Calculated properties

Be2BPN4 in #7, (230) slab by r²SCAN → E_surf 1.68 J/m²
BaLaAlTiO6 in P4bm, (111) surface by PBEsol → E_surf 1.27 J/m²
GaNi2Ca in #51, (001) slab, spin polarization neglected by r²SCAN → E_surf 0.62 J/m²
NbAcO4 in #88, (112) slab by r²SCAN → E_surf 0.97 J/m²
Gd3Ir in Pnma, (010) surface by r2SCAN+rVV10 → E_surf 1.05 J/m²
Pb3LiSiSe4Br3 in #147, (20-21) slab by r²SCAN → E_surf 0.19 J/m²
VFeO4 in #63, (112) slab by r²SCAN → E_surf 0.61 J/m²
Al4Zn2Au3Pd3 in #1, (100) slab by r²SCAN → E_surf 1.22 J/m²
Ta3Pt in P4/nmm, (001) surface by r²SCAN → E_surf 2.05 J/m²
GaSc3O6 in #206, (332) slab by r²SCAN → E_surf 1.22 J/m²
SnSr6O8 in #225, (100) slab by r²SCAN → E_surf 0.61 J/m²
W2LaBaON5 in #8, (010) slab by r²SCAN → E_surf 2.33 J/m²
SnThTe3 in #62, (101) slab by r2SCAN+rVV10 → E_surf 0.19 J/m²
K2TaNbO6 in P4/mmm, (100) surface by r²SCAN (remark: may be polar) → E_surf 1.12 J/m²
Co2ZnN2 in #164, (01-11) slab, spin polarization neglected by r²SCAN (remark: perhaps lowered by a distortion) → E_surf 2.54 J/m²
Th3TeO8 in #8, (111) slab by r2SCAN+rVV10 (remark: may be polar) → E_surf 1.09 J/m²